orthorhombic calcium oxide (CaO2) (Immm) by LAK => volume 13.0 Å³/atom
Cs2CaI4 (I4/mmm), (100) surface, 6.0 Å film by HISS => calculated smallest direct gap 5.367 eV
orthorhombic scandium zinc chromium oxide (ScZnCrO4) (Imma) by r2SCAN => calculated widest gap near the Fermi level 2.591 eV, calculated gap between filled and empty levels 2.591 eV
orthorhombic Al3 Ga1 Ir2 Mn4 Pt2 Rh4 (Fmm2) by WC => net magnetic moment 1.10 μB/atom
MgCd2Hg2S5 (Imm2), (100) surface, 6.2 Å film by PBEsol => electron affinity 4.38 eV
hexagonal Nb2V3Rh intermetallic (P63/mmc) by PET-OMat-S (machine-learned potential) => shear modulus (Hill average) 64.23 GPa, Young's modulus (Hill average) 172.8 GPa, elastic constant C11 266.8 GPa, elastic constant C12 129.7 GPa, elastic constant C13 148.8 GPa, elastic constant C33 292.8 GPa
tetragonal La2AgAl7 intermetallic (P4mm) by r2SCAN => density of states within about 0.4 eV of the Fermi level 0.347 states/eV per atom
hexagonal aluminum oxide (Al2O3) (P63/mmc), (10-10) face, t_film = 7.8 Å by HSE06 => calculated smallest direct gap 4.461 eV; vs lab value: bulk Al2O3 (hR10, R-3c): band gap = 8.7 eV (ceramic, >99% purity)